With HISS, we obtain for AlTi3 (I4/mmm) a near-Fermi-level density of states (DOS, window half-width ≈ 0.4 eV) of 0.612 states/eV per atom.